Computed values

Within DFT (r2SCAN), an O atom (bonded to 2 In and 2 Zn; 3.48 Å from the defect) at an O vacancy holding one H (charge +1; as H on metal; the missing O was bonded to 3 In; nearest metals In at 2.0 Å, In at 2.5 Å, Zn at 2.8 Å, In at 2.9 Å and In at 3.3 Å) in amorphous indium gallium zinc oxide with an atomic ratio of In:Ga:Zn = 4:2:3 (remark: such values missed their lab check; a learned potential made the glass) is found to have a nuclear quadrupole coupling constant C_Q of ¹⁷O of 2.15 MHz and an asymmetry parameter of the nuclear quadrupole interaction of 0.61.

An O atom (bonded to 2 In and 1 Zn at 1.88 to 2.13 Å) in InGaZnO₄ (amorphous, low density, 5.53 g/cm³) (defect-free, quenched sample 8) was studied in HSE06 on r²SCAN geometries (remark: such values missed their lab check; a learned potential made the glass), where its nuclear quadrupole coupling constant C_Q of ¹⁷O equals 5.43 MHz.

Within HSE06 on r²SCAN geometries, an O atom (bonded to 3 Ga; 3.23 Å from the defect) at interstitial H (charge -1; as H on metal; nearest metals Ga at 1.6 Å, Ga at 2.1 Å, Ga at 3.0 Å, Ga at 3.1 Å and Zn at 3.3 Å) in amorphous Ga-Zn oxide (Ga:Zn = 5:1) (remark: such values missed their lab check; a learned potential made the glass; usually not the lowest form at this charge; includes a lasting rearrangement of the glass) is found to have a nuclear quadrupole coupling constant C_Q of ¹⁷O of 5.99 MHz.

An O atom (bonded to 2 In and 2 Zn; 3.01 Å from the defect) at an O vacancy holding two H (charge 0; as two H on metals; the missing O was bonded to 1 In, 1 Ga and 1 Zn; nearest metals Zn at 1.9 Å, Ga at 1.9 Å, In at 2.3 Å, Zn at 3.4 Å and Zn at 3.5 Å) in amorphous indium gallium zinc oxide with an atomic ratio of In:Ga:Zn = 5:1:6 was studied in LAK on r²SCAN geometries (remark: such values missed their lab check; a learned potential made the glass), where its nuclear quadrupole coupling constant C_Q of ¹⁷O equals 2.86 MHz.

Within DFT (r2SCAN), an O atom (bonded to 1 In and 3 Zn; 3.50 Å from the defect) at an O vacancy (charge 0; the missing O was bonded to 2 In and 2 Zn; nearest metals Zn at 1.6 Å, Zn at 1.7 Å, In at 1.9 Å, In at 2.6 Å and Ga at 3.4 Å) in amorphous indium gallium zinc oxide with an atomic ratio of In:Ga:Zn = 2:1:2 (remark: such values missed their lab check; a learned potential made the glass) is found to have a nuclear quadrupole coupling constant C_Q of ¹⁷O of -2.35 MHz and an asymmetry parameter of the nuclear quadrupole interaction of 0.37.

Within DFT (r2SCAN), an O atom (bonded to 3 Ga; 1.89 Å from the defect) at an O vacancy (charge 0; the missing O was bonded to 3 Ga; nearest metals Ga at 1.3 Å, Ga at 1.8 Å, Ga at 1.9 Å, Ga at 3.2 Å and Ga at 3.4 Å) in Ga₂O₃ with an amorphous structure (remark: such values missed their lab check; a learned potential made the glass; includes a lasting rearrangement of the glass) is found to have a nuclear quadrupole coupling constant C_Q of ¹⁷O of 4.58 MHz and an asymmetry parameter of the nuclear quadrupole interaction of 0.70.

An O atom (bonded to 4 Ga; to 3 Ga without the defect; 2.64 Å from the defect) at an O vacancy holding one H (charge -1; as H on metal; the missing O was bonded to 3 Ga; nearest metals Ga at 1.5 Å, Ga at 1.6 Å, Ga at 2.1 Å, Ga at 2.7 Å and Ga at 3.4 Å) in amorphous In-Ga-Zn oxide (In:Ga:Zn = 1:4:1) was studied in HSE06 on r²SCAN geometries (remark: such values missed their lab check; a learned potential made the glass; metals trap two of the electrons, and in HSE06 such forms are almost never as stable as charge +1), where its nuclear quadrupole coupling constant C_Q of ¹⁷O equals 2.51 MHz.

Within HSE06 on r²SCAN geometries, an O atom (bonded to 2 In and 2 Zn at 1.96 to 2.18 Å) in amorphous indium gallium zinc oxide with an atomic ratio of In:Ga:Zn = 2:1:1 (defect-free, quenched sample 4) (remark: such values missed their lab check; a learned potential made the glass) is found to have a nuclear quadrupole coupling constant C_Q of ¹⁷O of 1.82 MHz.